Computed values

When a Si atom (bonded to 4 O at 1.61 to 1.65 Å; 5.5 Å into the amorphous SiO2 from the electrode's outer plane) in a stack of TaN(001)/amorphous SiO2/TaN(001) with an excess of 4.0 O atoms nm⁻² is calculated with r2SCAN ΔSCF (remark: atoms' shifts narrowly missed their lab check; one small model of the interface; the oxide's binding energies are probably too high), the Si 2p CEBE (zero at EF, scale calibrated to one measured line) is 103.82 eV.